{"compound": "LaAlGe2O7", "space_group": "No. 14", "method": "hybrid DFT (HSE06)", "calculated energy band gap [eV]": 5.34}
{"compound": "YAlO3", "space_group": "No. 185", "method": "hybrid DFT (HSE06)", "calculated energy band gap [eV]": 5.69}
{"compound": "Nd2MgSe4", "space_group": "No. 227", "method": "hybrid DFT (HSE06)", "remark": "4f levels left out", "calculated energy band gap [eV]": 1.83}
{"compound": "Ti3Re2Tl", "space_group": "No. 123", "method": "DFT (r2SCAN)", "calculated energy band gap [eV]": 0.00}